Computed values

Calculations on In2 Mn1 Se6 Zr2 (space group C2/m, No. 12) with DFT-HSE06 yield a theoretical band-gap energy of 0.45 eV.

Calculations on SnGeO3 (space group C2/c) with DFT-HSE06 yield a theoretical band-gap energy of 2.34 eV.

Calculations on dietzeite (Ca<sub>2</sub>CrO<sub>4</sub>(IO<sub>3</sub>)<sub>2</sub>·H<sub>2</sub>O) with DFT-HSE06 yield a theoretical band-gap energy of 4.26 eV.

With DFT-HSE06, we obtain for diopside-type CaMgGe<sub>2</sub>O<sub>6</sub> a theoretical band-gap energy of 4.56 eV.

With DFT-HSE06, we obtain for Mn1 O6 Pa1 Pt1 (space group C2/c, No. 15) a theoretical band-gap energy of 1.94 eV.

With DFT-r2SCAN, we obtain for Eu1 Si2 (space group I4<sub>1</sub>/amd, No. 141) a theoretical band-gap energy of 0.00 eV.

Calculations on Ni2PdGe4 (space group R-3m) with DFT-r2SCAN yield a theoretical band-gap energy of 0.00 eV.

Calculations on Ca5 Sn1 Zn4 (space group P4/mmm, No. 123) with DFT-r2SCAN yield a theoretical band-gap energy of 0.00 eV.

Calculations on Au4 Sn4 Zr3 (space group I-42m, No. 121) with DFT-HSE06 yield a theoretical band-gap energy of 0.59 eV.

Calculations on Co2 Sb2 V1 Y1 (space group Pmn2<sub>1</sub>, No. 31) with DFT-HSE06 yield a theoretical band-gap energy of 1.28 eV.

With DFT-HSE06, we obtain for Na4 O12 Zr5 (space group P-3m1, No. 164) a theoretical band-gap energy of 4.00 eV.

Calculations on Pd1 Ta1 V1 (space group P4/nmm, No. 129) with DFT-r2SCAN yield a theoretical band-gap energy of 0.00 eV.